Zr2RhIr3Si4 (P-4m2) was studied in DFT (r2SCAN), where its plasma frequency equals 3.71 eV, its rms Fermi velocity ⟨v_F²⟩^(1/2) equals 3.99 ×10⁵ m/s, its interconnect figure of merit ρλ equals 16.0 ×10⁻¹⁶ Ω m², its ωp,min equals 2.50 eV, its ħω_p (max) equals 4.19 eV and its resistivity scaling figure of merit ρλ for the best axis equals 13.2 ×10⁻¹⁶ Ω m².